Simulation summary

amorphous InGaZnO4 (a-InGaZnO4), O atom (neighbours Zn at 2.04 Å (which has 4 O), In at 2.08 Å (5 O), Zn at 2.09 Å (4 O), In at 2.11 Å (5 O); 2.75 Å from the defect) at an O vacancy (charge 0; the missing O was bonded to 2 In and 1 Zn; nearest metals Zn at 1.7 Å, In at 1.8 Å, In at 2.2 Å, Zn at 2.7 Å and Zn at 3.1 Å) by LAK with a full core hole on r²SCAN geometries (remark: such values missed their lab check; a learned potential made the glass) → O K-edge onset energy relative to that of the same atom in the defect-free cell -0.54 eV, defect-induced shift of the same atom's O K-edge absorption centroid -0.02 eV